{"formula": "K4Ac3BiO8 (potassium actinium bismuth oxide)", "sg": "R-3m", "xc": "r²SCAN", "number of 3p electrons per potassium atom in filled states": 5.9, "occupied K 3p band center relative to the valence band maximum [eV]": -12.93, "number of 6s electrons per bismuth atom in filled states": 1.8, "occupied Bi 6s band center relative to the valence band maximum [eV]": -8.31, "number of 6p electrons per bismuth atom in filled states": 1.4, "occupied Bi 6p band center relative to the valence band maximum [eV]": -2.94}
{"formula": "La2Cu4AlSi3", "sg": "P-4m2", "xc": "r²SCAN", "number of 5d electrons per lanthanum atom in filled states": 2.4, "occupied La 5d band center relative to the Fermi level [eV]": -2.61, "number of 4f electrons per lanthanum atom in filled states": 0.2, "occupied La 4f band center relative to the Fermi level [eV]": -1.99, "number of 3d electrons per copper atom in filled states": 9.7, "occupied Cu 3d band center relative to the Fermi level [eV]": -3.60}
{"formula": "TiPdCu2", "sg": "Pmmn", "xc": "r²SCAN", "number of 3d electrons per titanium atom in filled states": 2.9, "occupied Ti 3d band center relative to the Fermi level [eV]": -2.35, "number of 4d electrons per palladium atom in filled states": 9.3, "occupied Pd 4d band center relative to the Fermi level [eV]": -3.97, "number of 3d electrons per copper atom in filled states": 9.7, "occupied Cu 3d band center relative to the Fermi level [eV]": -3.22}
{"formula": "Hf2Fe3Si4 (hafnium iron silicide)", "sg": "Cmce", "xc": "r²SCAN", "number of 5d electrons per hafnium atom in filled states": 3.3, "occupied Hf 5d band center relative to the Fermi level [eV]": -3.08, "number of 3d electrons per iron atom in filled states": 7.0, "occupied Fe 3d band center relative to the Fermi level [eV]": -2.31, "number of 3p electrons per silicon atom in filled states": 2.9, "occupied Si 3p band center relative to the Fermi level [eV]": -4.35}